Computed values

crystal	symmetry	theory	result	experimental value
alpha-PbO	P4/nmm	vdW-DF-cx	mass density 9.34 g/cm3; energy relative to the most stable decomposition products -188 meV per atom	density = 9.35 g/cm³ (red, tetragonal (litharge), 303 K, X-ray)
PbIn2Mg3Gd3	P-62m	r²SCAN+rVV10	mass density 6.94 g/cm3; energy relative to the most stable decomposition products 44 meV per atom; cohesion energy 3.43 eV per atom; D(EF) 0.36 per eV per atom	-